At the r2SCAN meta-GGA level, the (100) surface of Zr2CO (Fd-3m) (remark: on (100), N next to Zr, H to C) shows an energy of dissociatively adsorbed NH₃ with adjacent fragments, using the r²SCAN functional of -0.92 eV. At the r2SCAN meta-GGA level, the (110) surface plane of inverse perovskite Sr₃PbO (remark: on (110), N next to Sr, H to O) shows an energy of dissociatively adsorbed NH₃ with adjacent fragments, using the r²SCAN functional of -0.81 eV. According to r2SCAN meta-GGA, the (201) surface plane of UHf₃C₄ (Cmmm) (remark: on (201), N next to U, H to C) has an energy of dissociatively adsorbed NH₃ with adjacent fragments, using the r²SCAN functional of -0.79 eV. At the r2SCAN meta-GGA level, the (100) surface plane of rock-salt lanthanum monoxide (remark: on (100), N next to La, H to O) shows an energy of dissociatively adsorbed NH₃ with adjacent fragments, using the r²SCAN functional of 0.11 eV. At the r2SCAN meta-GGA level, the (100) surface of Ca3ZnO (Pm-3m) (remark: on the Ca2O side of (100), N next to Ca, H to O) shows an energy of dissociatively adsorbed NH₃ with adjacent fragments, using the r²SCAN functional of -0.38 eV. At the r2SCAN meta-GGA level, the (20-1) surface of ThCN (C2/m) (remark: on (20−1), N next to Th, H to N) shows an energy of dissociatively adsorbed NH₃ with adjacent fragments, using the r²SCAN functional of -1.00 eV. According to r2SCAN meta-GGA, the (01-12) surface plane of TaMn₇Si₈ (R3) (remark: on the Mn2Si side of (01−12), N next to Mn, H to Si) has an energy of dissociatively adsorbed NH₃ with adjacent fragments, using the r²SCAN functional of -0.43 eV. At the r2SCAN meta-GGA level, the (001) surface plane of Ti₄TaC₅ (I4/m) (remark: on (001), N next to Ta, H to C) shows an energy of dissociatively adsorbed NH₃ with adjacent fragments, using the r²SCAN functional of -0.22 eV. According to r2SCAN meta-GGA, the (10-1) surface plane of MgTi₃Ta₂C₆ (C2/m) (remark: on (10−1), N next to Ta, H to C) has an energy of dissociatively adsorbed NH₃ with adjacent fragments, using the r²SCAN functional of -0.44 eV. According to r2SCAN meta-GGA, the (100) surface of Ba3ZnO (Pnma) (remark: on (100), N next to Ba, H to O) has an energy of dissociatively adsorbed NH₃ with adjacent fragments, using the r²SCAN functional of -0.78 eV. At the r2SCAN meta-GGA level, the (001) surface plane of Li₄SrO (P4/nmm) (remark: on the SrO side of (001), N next to Sr, H to O) shows an energy of dissociatively adsorbed NH₃ with adjacent fragments, using the r²SCAN functional of -0.31 eV.